Simulation summary

At the DD-RSH-CAM level, Na5 Np1 O6 (C2/m) (+1.5% isotropic strain within the (100) plane) shows a theoretical electronic band gap of 5.63 eV. At the r²SCAN+D3(BJ) level, ordered Hf₀.₂Ti₀.₈S₂ (P3̄m1) (-1.5% isotropic strain within the (0001) plane) shows a strain-induced change in total energy of 5.787 meV/atom and a mean in-plane stress σ∥ (positive = tensile) of -2.916 GPa. At the DFT-LDA level, CuIr7 (Fm-3m) (-3% biaxial strain in the (001) plane) (remark: doubtful: the average over energy may be far from the value at the Fermi level itself, and can even change the other way) shows a D(E) averaged from about 0.2 eV below to about 0.2 eV above EF of 1.219 states/eV per atom. At the DFT (r2SCAN) level, Al2 Ba3 O6 (I4/mmm) shows an average volume per atom of 14.8 Å³ per atom.